According to HSE06, the (100) face of K2TiF5 (potassium titanium fluoride) (Immm, #71) (film 9.9 angstroms in thickness) has a surface energy per unit area of 0.45 J/m².

At the PET-MAD-S 1.6 (machine-learned potential) level, the (010) face of Ba4GeBr4 (C2/m, #12) (film 9.5 angstroms in thickness) shows a surface energy per unit area of 0.42 J/m².